DFT results

At the LDA level, SnSSe (space group P3m1, no. 156) shows a computed smallest valence-to-conduction band gap at the same k-point of 0.781 eV.
At the PBE0@PBE level, AuAlSe2 (space group Pmn21) shows a computed smallest valence-to-conduction band gap at the same k-point of 1.690 eV.
At the GGA-PBE level, Ba2CaTi3O9 (space group Amm2, no. 38) (-0.75% biaxial strain in the (001) plane) shows a computed smallest valence-to-conduction band gap at the same k-point of 2.726 eV.
At the GW (G0W0@PBE) level, InNbO4 (space group P-4m2, no. 115) shows a computed smallest valence-to-conduction band gap at the same k-point of 3.393 eV.